Computed values

[r2SCAN] triclinic Bi₂SO₅ [No. 1]: theoretical band gap = 2.5 eV